Simulation summary

zinc-blende GaAs (space group F-43m), Si on Ga's site next to a vacancy of Ga, charge -1, spin 1/2, about C1 symmetry by r2SCAN on HSE06 geometries → net spin on all the As atoms 0.86 electrons, net spin on all the Ga atoms 0.14 electrons, net spin on all the Si atoms 0.00 electrons